Calculated properties

| compound | space group | case | theory | remark | result |
|---|---|---|---|---|---|
| Cu5Rh | R32, no. 155 | (10-10) surface plane, 6.4 Å thin film | DFT-PBEsol | - | work function Φ 4.7 eV |
| Pb2BaBr3I3 | P-6, no. 174 | - | DFT-HSE06 | - | calculated bandgap 3.5 eV |
| AcFBrI | - | two-dimensional crystal | vdW-DF2 | doubtful | ionisation energy 6.9 eV |
| Zr3Pd5 | P4/mmm | - | PET-MAD-S 1.6 (machine-learned potential) | - | elastic constant C11 157.4 GPa; elastic constant C12 161.4 GPa; elastic constant C13 91.73 GPa; elastic constant C33 226.5 GPa; elastic constant C44 51.47 GPa |